Simulation summary

A neutral Sc-on-Al antisite (ScAl) in ScAlN<sub>2</sub> in No. 123 (32-atom simulation cell, with respect to the elemental phases) was studied in DFT-PBEsol, where its E<sub>f</sub> equals -2.10 eV.
Within DFT-PBE, Sc5InN6 in C2/m is found to have a theoretical band gap of 0.53 eV.